DFT results

Task: estimate the PBEsol result for the (110) face of ScNiCu [No. 107] (film 4.5 angstroms in thickness).
Answer: E$_{surf}$ 1.30 J/m2

Q: What does HISS+SOC give for the (100) face of CdHg$_2$SeTe$_2$ [No. 36] (film 13.5 angstroms in thickness) (remark: doubtful: it includes the strain energy of another functional's geometry)?
A: The E$_{surf}$ is 0.14 J/m2.

Task: estimate the PBEsol result for the (110) face of AgInBi [No. 216] (film 9.6 angstroms in thickness).
Answer: E$_{surf}$ 0.51 J/m2

Q: What does HSE12s give for the (110) surface of ZrPd4Zn5 [P4/mmm] (4.3 Å film) (remark: doubtful: it includes the strain energy of another functional's geometry)?
A: The E$_{surf}$ is 1.27 J/m2.

Task: estimate the rigid-ion Morse (force field) result for the (001) face of Mg$_2$ZnO$_3$ [No. 129] (film 12.7 angstroms in thickness).
Answer: E$_{surf}$ 1.05 J/m2

Task: estimate the PBEsol result for the (010) face of Ca$_2$Pt$_2$In [No. 15] (film 5.6 angstroms in thickness).
Answer: E$_{surf}$ 0.96 J/m2

Task: estimate the mBEEF result for the (100) surface of VRuNiGa [I-4m2] (7.6 Å film) (remark: doubtful: it includes the strain energy of another functional's geometry).
Answer: E$_{surf}$ 2.54 J/m2

Task: estimate the HSE06 result for the (100) face of LaPd$_5$Ag$_2$ [No. 139] (film 10.4 angstroms in thickness) (remark: doubtful: it includes the strain energy of another functional's geometry).
Answer: E$_{surf}$ 1.18 J/m2

Q: What does HSE03+SOC give for the (110) face of RhNiAl$_2$ [No. 225] (film 16.6 angstroms in thickness) (remark: doubtful: it includes the strain energy of another functional's geometry)?
A: The E$_{surf}$ is 1.63 J/m2.

Q: What does SevenNet-0 (machine-learned potential) give for the (11-20) surface of GdCd2 [P6/mmm] (7.4 Å film)?
A: The E$_{surf}$ is 0.63 J/m2.

Task: estimate the PBEsol result for the (010) face of TiRu$_3$P$_2$ [No. 26] (film 13.6 angstroms in thickness).
Answer: E$_{surf}$ 2.53 J/m2

Q: What does r²SCAN+D4 give for the (110) face of MgAu$_2$Bi [No. 123] (film 12.1 angstroms in thickness) (remark: doubtful: it includes the strain energy of another functional's geometry)?
A: The E$_{surf}$ is 0.72 J/m2.

Q: What does LDA give for the (001) surface of Mn2Pd3Au6 [C2/m] (9.8 Å film) (remark: doubtful: it includes the strain energy of another functional's geometry)?
A: The E$_{surf}$ is 1.95 J/m2.

Q: What does PBEsol give for the (001) face of Na$_2$Li$_2$IrO$_4$ [No. 12] (film 6.0 angstroms in thickness)?
A: The E$_{surf}$ is 0.41 J/m2.

Q: What does PBEsol give for the (110) face of HfV$_2$WN$_2$ [No. 99] (film 4.3 angstroms in thickness)?
A: The E$_{surf}$ is 2.14 J/m2.

Task: estimate the r²SCAN+SOC result for the (101) face of Mg$_3$RhAg$_2$ [No. 123] (film 9.1 angstroms in thickness).
Answer: E$_{surf}$ 1.33 J/m2